[r2SCAN+rVV10] NaCaSn3GeAs4 in R-3m: volume = 25 Å³ per atom